First-principles data

## H_i near the SiO2/Si-strained Si0.75Ge0.25(001) interface, 8.3 Å into the Si0.75Ge0.25 from interface 1, bonded to 1 Ge + 1 Si at charge +1, bonded to 1 Si at charge -1
r2SCAN meta-GGA results
remark: one site in one model; shallow levels aren't counted
stable charge with the Fermi level at the VBM of Si0.75Ge0.25: 1 e
stable charge with the Fermi level at the CBM of Si0.75Ge0.25: -1 e

## H_i near the HfO2/SiO2/Si0.75Ge0.25(001) interface (Si0.75Ge0.25 strained to Si), 0.6 Å into the amorphous SiO2 from interface 4, the lower (001) face of Si0.75Ge0.25 against SiO2, bonded to 2 Si at charge +1, bonded to 1 Si at charge -1
r2SCAN meta-GGA results
remark: one site in one model; shallow levels aren't counted; its depth differs with its charge
stable charge with the Fermi level at the VBM of Si0.75Ge0.25: 1 e
stable charge with the Fermi level at the CBM of Si0.75Ge0.25: -1 e

## interstitial H near the interface of Si0.75Ge0.25 on Si(001) with the Si0.75Ge0.25 coherently strained, 6.8 Å into the Si from interface 1, bonded to 2 Si at charge +1, bonded to 1 Si at charge -1
HISS results
remark: one site in one model; shallow levels aren't counted
stable charge with the Fermi level at the VBM of Si0.75Ge0.25: 1 e
stable charge with the Fermi level at the CBM of Si0.75Ge0.25: -1 e